Simulation summary

a-InGaZnO4 at a low density of 5.24 g/cm³, Ga atom (bonded to 4 O at 1.80 to 1.89 Å), quenched sample no. 6, free of defects by LAK on r2SCAN geometries (remark: such values missed their lab check; a learned potential made the glass; the sign means little, as η is near 1) → ⁷¹Ga quadrupolar coupling constant C_Q 14.5 MHz